Simulation summary

| Crystal | System | Theory | Remark | Result |
|---|---|---|---|---|
| interstitial H in a-InGaZnO4 cooled at a rate of 270 K ps⁻¹ | in charge state -1, bonded as H–O(Zn)(In)2 with O–Zn 2.07 Å and O–In 2.17, 2.29 Å, next O 1.74 Å from H | r²SCAN | a learned potential made the glass; this method's wavenumbers just missed their lab check | harmonic O-H stretching frequency 3171 cm^-1; bond length d(O-H) 0.991 angstrom; q_Bader(H) 0.62 e |
| CH2/α-quartz SiO2(0001), geminal silanol density 9.7 nm⁻² | undissociated, 0.70 molecules/nm² | r2SCAN+rVV10 | at best metastable, as a reacted form is lower in r2SCAN+rVV10 | shortest interfacial C-Si bond, adsorbate C to substrate Si 2.06 angstrom; shortest interfacial C-O bond, adsorbate C to substrate O 1.58 angstrom; largest Δd(C-H) on adsorption 0.009 angstrom |
| unsupported 6-cation-layer (100) slab cleaved from ferroelectric o-HfO2 (Pca21) | polar c axis, 2 O replaced with F (2 F per O) on each face of a 25 Å² surface cell | HSE06 on r2SCAN+rVV10 geometries | not checked against measurements; the k-mesh can miss a band edge | ionization energy averaged over both surfaces 10.45 eV; E_vac − E_CBM averaged over both faces 4.19 eV; theoretical energy gap (counting any surface states) 6.26 eV |
| bare Mo(110) slab | reaction C5H7N2* + H2 → IMe + H* at a full inhibitor layer of 1,3-dimethylimidazol-2-ylidene (bound by IMe → C5H7N2* + ½ H2; 2.6 per nm²), 1.54 nm² of surface per supercell | optB88-vdW//r2SCAN+rVV10 | r2SCAN+rVV10 missed its lab check on layers' densities and losses | reaction energy from the separated reactants to the adsorbed products -0.83 eV; reaction energy including product desorption, relative to the separated reactants 1.78 eV; annealed-surface reaction energy, separated reactants to separated products 1.53 eV; desorption energy of the gaseous by-product 2.61 eV |